With r2SCAN+rVV10 with HSE06 band edges, we obtain for Bi2Te2S(0001) on t-HfO2(101) (remark: this method missed its lab check) a CBO (Bi2Te2S relative to HfO2) of -3.31 eV.
Calculations on LuCoO2 [R-3m, no. 166] with r2SCAN+U shifted to the HSE06 gap yield a direct-transition absorption coefficient α(589 nm) of 4.7 per μm.